First-principles data

[the study of doping limits (r2SCAN+rVV10, against HSE06's band edges)] Cd3ZnTe4 in P-43m: p-type doping limit above the VBM = -0.34 eV, upper limit of the Fermi level under n-type doping, measured down from the CBM = -0.09 eV, lesser of the p-type doping limit above EV and the n-type doping limit below EC = -0.34 eV
[the study of doping limits (r2SCAN, against HSE06's band edges)] SnIrSe in P21: p-type doping limit above the VBM = 0.00 eV, upper limit of the Fermi level under n-type doping, measured down from the CBM = -0.09 eV
[the study of doping limits (r2SCAN, against HSE06's band edges)] ilmenite MgSnO3: p-type doping limit above the VBM = 2.02 eV, upper limit of the Fermi level under n-type doping, measured down from the CBM = 0.11 eV
[the study of doping limits (r2SCAN, against HSE06's band edges)] Ba2MgN2 in I4/mmm: p-type doping limit above the VBM = 1.19 eV, upper limit of the Fermi level under n-type doping, measured down from the CBM = -0.93 eV, max(n-type doping limit below CBM, p-type doping limit above VBM) = 1.19 eV